Computed values

Hf3PtSe8 (space group C2/m, No. 12), neutral selenium vacancy defect (site 3 of 4), 36 atoms per supercell by DFT (PBEsol) (remark: doubtful) -> net μ_spin per cell 0.000 μB
AuCuGa2O4 (space group P-6m2, No. 187), platinum substituting for copper, 1 in every 4 substituted by DFT (r2SCAN) -> net μ_spin per cell 1 μB, maximum local spin moment 0.221 μB
Mg4STe3 (space group Pmn21, No. 31), gallium substituting for magnesium (site 3 of 3), 1 in every 16 substituted by DFT (r2SCAN) -> net μ_spin per cell 1 μB, maximum local spin moment 0.243 μB
Tl2PbHfSe4 (space group C2/c), neutral Pb-on-Tl antisite, 32-atom cell by r²SCAN+rVV10 (remark: doubtful: the moment doesn't fit the electron count, so bands are partly filled on this k-mesh) -> net μ_spin per cell 0.859 μB, maximum local spin moment 0.205 μB
Y2ScAlO6 (space group C2/m, No. 12), chlorine substituting for oxygen (3-fold site), 1 in every 36 substituted by DFT (PBEsol) -> net μ_spin per cell 1 μB, maximum local spin moment 0.093 μB
Mg2AgInS4 (space group I-42m, No. 121), antimony substituting for magnesium, 1 in every 10 substituted by r²SCANh (remark: doubtful) -> net μ_spin per cell 1 μB
Ba3Ga3Si2NbO14 (space group P321, No. 150), hydrogen substituting for oxygen (site 1 of 3), dopant: H, 7.14% by DFT (r2SCAN) -> net μ_spin per cell 1 μB, maximum local spin moment 0.546 μB
Ga2SSe2 (space group I41md, No. 109), germanium substituting for gallium, 1 in every 12 substituted by HLE16 (remark: doubtful) -> net μ_spin per cell 1.002 μB